formula	space group	system	method	remark	result
c-In₂O₃	-	iron in an interstitial position (Feᵢ)	HSE	this charge state isn't settled	nearest-neighbour distance dNN of Fe (neighbour: O), charge +3 1.93 angstrom; nearest-neighbour distance dNN of Fe (neighbour: O), charge +2 1.97 angstrom
alpha-Ga₂O₃	R-3c, No. 167	iron at the gallium position (FeGa)	HSE	-	nearest-neighbour distance dNN of Fe (neighbour: O), charge -1 1.99 angstrom; magnitude of the Fe displacement from its lattice site for defect charge -1 0.06 angstrom
tausonite (TiSrO₃)	-	iron at the titanium position (FeTi)	r²SCAN	-	nearest-neighbour distance dNN of Fe (neighbour: O), charge +1 1.86 angstrom; magnitude of the Fe displacement from its lattice site for defect charge +1 0.00 angstrom; nearest-neighbour distance dNN of Fe (neighbour: O), charge -2 2.00 angstrom; magnitude of the Fe displacement from its lattice site for defect charge -2 0.01 angstrom
periclase (MgO)	-	iron at the magnesium position (FeMg)	r²SCAN	-	nearest-neighbour distance dNN of Fe (neighbour: O), charge +3 1.90 angstrom; magnitude of the Fe displacement from its lattice site for defect charge +3 0.00 angstrom; nearest-neighbour distance dNN of Fe (neighbour: O), charge 0 2.11 angstrom; magnitude of the Fe displacement from its lattice site for defect charge 0 0.00 angstrom; nearest-neighbour distance dNN of Fe (neighbour: O), charge -1 2.20 angstrom; magnitude of the Fe displacement from its lattice site for defect charge -1 0.00 angstrom
anatase TiO₂	I4₁/amd, No. 141	iron at the titanium position (FeTi)	DD-RSH-CAM	-	nearest-neighbour distance dNN of Fe (neighbour: O), charge +2 1.96 angstrom; magnitude of the Fe displacement from its lattice site for defect charge +2 0.02 angstrom; nearest-neighbour distance dNN of Fe (neighbour: O), charge +1 1.90 angstrom; magnitude of the Fe displacement from its lattice site for defect charge +1 0.13 angstrom; nearest-neighbour distance dNN of Fe (neighbour: O), charge 0 1.97 angstrom; magnitude of the Fe displacement from its lattice site for defect charge 0 0.04 angstrom